At the GGA-PBEsol level, rutile TiO2 with 2 Nd for Ti and 1 O vacancy in 12 formula units (lowest arrangement found, stress-free, space group P1, the ideal rutile cell's axes a ≤ b, single domain at 0 K and fixed strain) (remark: the same calculation in r2SCAN+rVV10 missed its lab check; the rutile cell is partly reconstructed; the rutile cell can't hold a distortion that may lower it; the cell is polar, so this may be a frozen ferroelectric's response; undoped rutile TiO2 comes out much too soft) shows a dielectric constant along b between fields of ±1 MV/cm of 56.4, an induced polarisation along the b axis at 1 MV/cm, in the stiffer sense of 4.86 μC/cm², an energy storage density at 1 MV/cm along b, in the stiffer direction of 2.43 J/cm³, a b-axis polarisation at 1 MV/cm relative to zero field (softer sense) of 4.95 μC/cm² and a stored energy density at 1 MV/cm along the b axis for the softer field polarity of 2.48 J/cm³.
At the r²SCAN+rVV10 with PBEsol's Born charges and ε∞ level, RP-structured Sr₃Ti₂O₇ ((001) film at -2% biaxial strain, space group Ccce, the ideal Ruddlesden-Popper cell's axes a ≤ b, single domain at 0 K and fixed strain) (remark: this method missed its lab check) shows an out-of-plane εr between E = −1 and +1 MV/cm of 34.6, a P_ind normal to the film (E = 1 MV/cm) of 2.98 μC/cm² and an energy-storage density W at 1 MV/cm normal to the film of 1.49 J/cm³.
According to DFT-LDA, a TiO₂/ZrO₂ superlattice (anatase structure, (001) orientation) (2 and 2 cation planes in turn, stress-free, space group P21/m, the ideal anatase cell's axes a ≤ b, single domain at 0 K and fixed strain) (remark: the same calculation in r2SCAN+rVV10 missed its lab check) has a relative permittivity perpendicular to the layers, evaluated between ±1 MV/cm of 17.7, an out-of-plane ΔP at E = 1 MV/cm of 1.48 μC/cm² and a stored energy density at an out-of-plane field of 1 MV/cm of 0.74 J/cm³.
According to r²SCAN+rVV10 with PBEsol's Born charges and ε∞, rutile TiO2 ((110) film at -3% biaxial strain, space group Imma, the ideal rutile cell's axes a ≤ b, single domain at 0 K and fixed strain) (remark: this method missed its lab check; functionals give different space groups; undoped rutile TiO2 comes out much too soft) has an out-of-plane εr between E = −1 and +1 MV/cm of 78.1, a P_ind normal to the film (E = 1 MV/cm) of 6.83 μC/cm² and an energy-storage density W at 1 MV/cm normal to the film of 3.45 J/cm³.